Simulation summary

Compound; System; Functional; Remark; Total electron-impact ionization cross section at 70 eV [Å²]; Total electron-impact ionization cross section at 100 eV [Å²]; Total electron-impact ionization cross section at 200 eV [Å²]; Total electron-impact ionization cross section at 500 eV [Å²]; Total electron-impact ionization cross section at 1000 eV [Å²]
gaseous Te(OMe); name: methoxotellurium; binary-encounter-Bethe (BEB) theory on G0W0 levels//ωB97X-D3(BJ); not checked against measurements; 10.2; 9.65; 7.43; 4.27; 2.57
gaseous CoH(CO)4; name: tetracarbonylhydridocobalt; binary-encounter-Bethe (BEB) theory on G0W0 levels//ωB97X-D3(BJ); not checked against measurements; 15.1; 15.8; 14.0; 9.14; 5.80